Calculated properties

When WTiSnTe6 (Cm) is calculated with PBE, the ⟨d⟩ from the W site to its 6 NNs is 2.765 Å.